DFT results

When V_W in the near-interface region of amorphous HfO₂ on a WSe₂ monolayer (3.2 Å into the monolayer WSe2 from interface 2, at a site bonded to 6 Se) is calculated with HSE06+D3(BJ) (remark: one site in one model; one charge is only metastable; this method missed its lab check), the ε(+1/0) − E_VBM (monolayer WSe₂) is -0.08 eV, the (+1/0) thermodynamic charge transition level referenced to the conduction-band minimum of monolayer WSe₂, positive downward is 1.83 eV, the (+1/0) charge transition level above the a-HfO₂ VBM is 2.21 eV and the E_CBM(a-HfO₂) − ε(+1/0) is 3.34 eV.